DFT results

Task: estimate the HSE06 result for Zr$_{3}$O$_{4}$TeS [I4mm, tetragonal].
Answer: calculated lowest direct bandgap 1.86 eV

Q: What does PBE give for Mg4CdS5 [C2/m]?
A: The calculated lowest direct bandgap is 2.12 eV.

Task: estimate the HSE06 result for tetragonal BiCoO3 [P4mm].
Answer: calculated lowest direct bandgap 3.32 eV

Task: estimate the HSE06 result for Rb$_{3}$Au$_{3}$Sb$_{2}$ [R$\bar{3}$m, rhombohedral].
Answer: calculated lowest direct bandgap 1.70 eV